DFT results

| compound | symmetry | case | theory | calculated HOMO-LUMO energy gap ΔEHL [eV] |
|---|---|---|---|---|
| ordered In0.25Ga0.25Al0.5Sb | P1, #1 | substitutional lead impurity at the indium site (Pb_In), 1 in every 4 substituted | DFT (LDA) | 0.000 |
| In2GaAl2Sb5 | Cm | Cd substituting for In, 1 in 6 | DFT (LDA) | 0.000 |
| ordered K0.5Rb0.5Au | Fm-3m, #225 | - | WC | 0.000 |
| ordered W0.5Mo0.5STe | P3m1, #156 | neutral tellurium vacancy (V_Te) (next to 3 Mo), 24-atom simulation cell | rev-vdW-DF2 | 0.000 |
| ordered Ge0.375Si0.625 | Cm, #8 | neutral silicon vacancy (V_Si) (site 4 of 5), 32-atom simulation cell | DFT-PBEsol | 0.000 |
| In2AlAs2Sb | P3m1 | Ge substituting for Al, 1 in 4 | AM05 | 0.000 |
| ordered InSb0.5As0.5 | P-4m2, #115 | substitutional zinc impurity at the indium site (Zn_In), 25% Zn doping | DFT-PBEsol | 0.000 |
| In2AlSb3 | P3m1, #156 | neutral fluorine interstitial (F_i), 24-atom simulation cell | DFT-PBEsol | 0.000 |